First-principles data

[PBE] CrMo3 in Fm-3m (remark: doubtful): mixing enthalpy (reference states: Cr and Mo, both in space group Im-3m) = 54.10 meV/atom